| crystal | case | functional | remark | result |
|---|---|---|---|---|
| amorphous Ga-Zn-O with Ga:Zn = 5:1 | O atom (bonded to 3 Ga; 3.70 Å from the defect) at an O vacancy holding two H (charge 0; as two H on metals; the missing O was bonded to 2 Ga and 1 Zn; nearest metals Ga at 1.7 Å, Ga at 1.9 Å, Zn at 2.0 Å, Ga at 3.0 Å and Ga at 3.2 Å) | HSE06 on r2SCAN geometries | such values missed their lab check; a learned potential made the glass | ¹⁷O quadrupole coupling C_Q (eQV_zz/h) 5.94 MHz |
| amorphous phase of In-Ga-Zn-O with 3:1:1 cation stoichiometry | O atom (bonded to 3 In at 2.03 to 2.13 Å), pristine structure from quench run 8 | DFT-r2SCAN | such values missed their lab check; a learned potential made the glass | ¹⁷O quadrupole coupling C_Q (eQV_zz/h) 5.85 MHz; electric-field-gradient (EFG) asymmetry η 0.66 |
| amorphous In-Zn oxide (In:Zn = 2:1) | O atom (bonded to 2 In and 1 Zn; to 2 In and 2 Zn without the defect; 3.45 Å from the defect) at two interstitial H from a split H2 (charge 0; as one H on metal and a hydroxyl; the metals nearest to either H are Zn at 1.7 Å, In at 2.1 Å, In at 2.6 Å, In at 2.8 Å and In at 2.9 Å) | HSE06 on r2SCAN geometries | such values missed their lab check; a learned potential made the glass | ¹⁷O quadrupole coupling C_Q (eQV_zz/h) 4.11 MHz |
| amorphous Ga-Zn oxide (Ga:Zn = 1:2) | O atom (bonded to 3 Ga at 1.84 to 2.08 Å), defect-free, quenched sample 5 | DFT-r2SCAN | such values missed their lab check; a learned potential made the glass | ¹⁷O quadrupole coupling C_Q (eQV_zz/h) 4.82 MHz; electric-field-gradient (EFG) asymmetry η 0.71 |
| amorphous phase of In-Ga-Zn-O with 2:3:1 cation stoichiometry | O atom (bonded to 1 In, 1 Ga and 1 Zn at 1.94 to 2.15 Å), pristine structure from quench run 5 | HSE06 on r2SCAN geometries | such values missed their lab check; a learned potential made the glass | ¹⁷O quadrupole coupling C_Q (eQV_zz/h) 4.26 MHz |
| amorphous In-Ga-O with In:Ga = 3:1 | O atom (bonded to 2 In and 1 Ga; 2.87 Å from the defect) at an O vacancy holding one H (charge +1; as H on metal; the missing O was bonded to 4 In; nearest metals In at 2.2 Å, In at 2.4 Å, In at 2.6 Å, In at 2.7 Å and Ga at 2.9 Å) | DFT-r2SCAN | such values missed their lab check; a learned potential made the glass | ¹⁷O quadrupole coupling C_Q (eQV_zz/h) 5.82 MHz; electric-field-gradient (EFG) asymmetry η 0.60 |
| amorphous phase of In-Ga-Zn-O with 3:2:1 cation stoichiometry | O atom (bonded to 2 In, 1 Ga and 1 Zn; 3.28 Å from the defect) at an O vacancy holding one H (charge +1; as H on metal; the missing O was bonded to 2 In and 2 Ga; nearest metals Ga at 1.8 Å, Ga at 2.1 Å, In at 2.5 Å, In at 2.6 Å and In at 3.6 Å) | DFT-r2SCAN | such values missed their lab check; a learned potential made the glass; the sign means little, as η is near 1 | ¹⁷O quadrupole coupling C_Q (eQV_zz/h) 2.39 MHz; electric-field-gradient (EFG) asymmetry η 0.99 |
| amorphous Ga-Zn oxide (Ga:Zn = 2:1) | O atom (bonded to 3 Ga; 2.66 Å from the defect) at an O vacancy holding one H (charge +1; as H on metal; the missing O was bonded to 2 Ga and 1 Zn; nearest metals Ga at 2.1 Å, Zn at 2.4 Å, Ga at 2.5 Å, Ga at 2.6 Å and Zn at 3.2 Å) | DFT-r2SCAN | such values missed their lab check; a learned potential made the glass | ¹⁷O quadrupole coupling C_Q (eQV_zz/h) 6.21 MHz; electric-field-gradient (EFG) asymmetry η 0.39 |
| amorphous In-Ga oxide (In:Ga = 1:2) | O atom (bonded to 2 In and 1 Ga at 1.83 to 2.16 Å), defect-free, quenched sample 6 | HSE06 on r2SCAN geometries | such values missed their lab check; a learned potential made the glass | ¹⁷O quadrupole coupling C_Q (eQV_zz/h) 4.30 MHz |
| underdense amorphous InGaZnO4 of density 4.75 g/cm³ | O atom (bonded to 1 Ga and 2 Zn; 3.96 Å from the defect) at an O vacancy with one H 4.1 Å away (charge +1; as H on metal; the missing O was bonded to 2 Ga and 1 Zn; the metals nearest to the vacant site are Zn at 2.0 Å, Ga at 2.5 Å, Ga at 3.3 Å, In at 3.6 Å and In at 3.7 Å) | LAK on r2SCAN geometries | such values missed their lab check; a learned potential made the glass; includes a lasting rearrangement of the glass | ¹⁷O quadrupole coupling C_Q (eQV_zz/h) 4.51 MHz |
| amorphous In-Ga oxide (In:Ga = 1:5) | O atom (bonded to 3 Ga at 1.80 to 1.89 Å), defect-free, quenched sample 8 | HSE06 on r2SCAN geometries | such values missed their lab check; a learned potential made the glass | ¹⁷O quadrupole coupling C_Q (eQV_zz/h) 4.91 MHz |
| amorphous In-Zn-O with In:Zn = 5:1 | O atom (bonded to 3 In and 1 Zn; 3.06 Å from the defect) at interstitial H (charge -1; as H on metal; nearest metals In at 1.8 Å, In at 2.1 Å, In at 2.8 Å, In at 3.1 Å and In at 3.2 Å) | DFT-r2SCAN | such values missed their lab check; a learned potential made the glass; usually not the lowest form at this charge | ¹⁷O quadrupole coupling C_Q (eQV_zz/h) 2.33 MHz; electric-field-gradient (EFG) asymmetry η 0.78 |